Task: estimate the r2SCAN result for LuCsC₂O₆ [C2/c, No. 15] (uniaxially strained by +2% along [100]).
Answer: mean atomic volume 15.3 Å^3/atom

Q: What does PBEsol give for ScYO₃ [R3c, No. 161] (fixed YLuO₃ cell) (remark: without LO-TO splitting)?
A: The maximum zone-center phonon frequency (no LO-TO splitting) is 560 1/cm.

Task: estimate the r2SCAN result for an ultrathin sheet of SnS₂.
Answer: a-axis length 3.670 Å, average nearest-neighbor distance ⟨dNN⟩ 2.574 Å, thickness excluding van der Waals radii 2.925 Å, distance from tin to the closest atom in its first coordination shell 2.574 Å and first-shell Sn bond distance (max.) 2.574 Å

Q: What does PBEsol give for In2AuSb3 [Cm] (Cm order)?
A: The ρ is 6.735 g/cc, the average nearest-neighbor distance ⟨dNN⟩ is 2.720 Å, the a-axis length is 7.831 Å, the unit-cell edge length b is 13.48 Å, the lattice parameter c is 7.876 Å and the lattice angle β of the conventional cell is 110.0 degrees.